Calculated properties

A (112̄0) slab of actinium nitride (space group P6₃mc, No. 186) was studied in r²SCAN+rVV10, where its surface energy per unit area equals 0.9 J/m2.